Computed values

Compound  Space group  Theory  Result
NiIr$_{8}$  I4/mmm, no. 139  r2SCAN meta-GGA  unscreened plasma energy of the conduction electrons 6.09 eV; smallest principal Drude plasma energy ħω_p 6.00 eV; localized surface plasmon resonance quality factor −ε$_{1}$/ε$_{2}$ at 633 nm 0.66; solar absorptance of an opaque sample 20 %; visible transmittance T$_{vis}$ at a film thickness of 10 nm 9 %; bandwidth of hyperbolic dispersion 0.00 eV
NiPdIn$_{2}$  Fm$\bar{3}$m, no. 225  r2SCAN meta-GGA  unscreened plasma energy of the conduction electrons 7.36 eV; lowest volume plasmon energy E$_{p}$ 11.86 eV; solar absorptance of an opaque sample 37 %; visible transmittance T$_{vis}$ at a film thickness of 10 nm 27 %; avg. Im ε$_{inter}$ for λ from 800 to 2500 nm 2.1
In$_{8}$Ga$_{3}$Bi$_{2}$  C2/m, no. 12  r2SCAN meta-GGA  unscreened plasma energy of the conduction electrons 5.55 eV; smallest principal Drude plasma energy ħω_p 5.31 eV; lowest volume plasmon energy E$_{p}$ 11.72 eV; localized surface plasmon resonance quality factor −ε$_{1}$/ε$_{2}$ at 633 nm 1.3; solar absorptance of an opaque sample 17 %; visible transmittance T$_{vis}$ at a film thickness of 10 nm 13 %
Y$_{4}$NiAg$_{3}$  P4/mmm, no. 123  r2SCAN meta-GGA  unscreened plasma energy of the conduction electrons 5.08 eV; lowest volume plasmon energy E$_{p}$ 11.62 eV; localized surface plasmon resonance quality factor −ε$_{1}$/ε$_{2}$ at 633 nm 0.44; solar absorptance of an opaque sample 39 %; visible transmittance T$_{vis}$ at a film thickness of 10 nm 50 %; bandwidth of hyperbolic dispersion 0.00 eV
SrAg2ZnSn  Imm2  r2SCAN meta-GGA  unscreened plasma energy of the conduction electrons 4.91 eV; smallest principal Drude plasma energy ħω_p 4.37 eV; lowest volume plasmon energy E$_{p}$ 10.81 eV; localized surface plasmon resonance quality factor −ε$_{1}$/ε$_{2}$ at 633 nm 0.41; solar absorptance of an opaque sample 36 %; visible transmittance T$_{vis}$ at a film thickness of 10 nm 22 %
LaIr3Ga4  P4/mmm  r2SCAN meta-GGA  unscreened plasma energy of the conduction electrons 5.10 eV; smallest principal Drude plasma energy ħω_p 4.38 eV; lowest volume plasmon energy E$_{p}$ 14.50 eV; localized surface plasmon resonance quality factor −ε$_{1}$/ε$_{2}$ at 633 nm 0.01; solar absorptance of an opaque sample 38 %; visible transmittance T$_{vis}$ at a film thickness of 10 nm 23 %
Ca$_{2}$MgPt$_{2}$  Immm, no. 71  r2SCAN meta-GGA  unscreened plasma energy of the conduction electrons 5.01 eV; smallest principal Drude plasma energy ħω_p 4.16 eV; lowest volume plasmon energy E$_{p}$ 8.72 eV; localized surface plasmon resonance quality factor −ε$_{1}$/ε$_{2}$ at 633 nm 0.28; solar absorptance of an opaque sample 44 %; visible transmittance T$_{vis}$ at a film thickness of 10 nm 43 %
Ti3Pt4Zn2  C2/m  r2SCAN meta-GGA  unscreened plasma energy of the conduction electrons 2.98 eV; smallest principal Drude plasma energy ħω_p 2.56 eV; lowest volume plasmon energy E$_{p}$ 13.28 eV; solar absorptance of an opaque sample 45 %; visible transmittance T$_{vis}$ at a film thickness of 10 nm 26 %; bandwidth of hyperbolic dispersion 0.00 eV